TiSn2S6 (space group C2/m), sheet, 2 layers; PBEsol; ionization potential (IP): 6.37 eV
SnSi3O8 (space group No. 65), neutral vacancy on the O sublattice (next to 2 Si and 1 Sn), 24 atoms/cell; r²SCAN; average outward displacement of the defect's nearest neighbors: -0.087 angstrom; largest displacement magnitude among host-lattice atoms: 0.504 angstrom
wurtzite ZnTe (space group No. 186), (10-10)-oriented surface, thickness t = 7.5 Å; HSE06@PBE; ionization potential (IP): 5.75 eV [experiment: ZnTe (F-43m): ionisation energy = 5.79 eV]
AuCuSn2 (space group No. 187), (11-20)-oriented surface, thickness t = 4.3 Å; PBEsol; calculated band gap: 0.00 eV
β-InSe; PET-OMat-S+D3(BJ) (machine-learned potential); lowest ω_opt(Γ) (< 0 if imaginary): 17.52 1/cm
Ge2Si4C (space group No. 8), Ga-on-Ge substitution (next to 2 Ge and 2 Si), doped with 25% gallium; PBE+D3(BJ); average DOS within approximately ±0.4 eV of the Fermi level: 0.119 states/eV per atom
Ga4TeSeS2 (space group No. 8), 2D sheet, 1 monolayer; LDA; m_e*: 0.18 m_0
ZnWO4 (space group P2/c); r²SCAN; calculated min. direct gap: 3.279 eV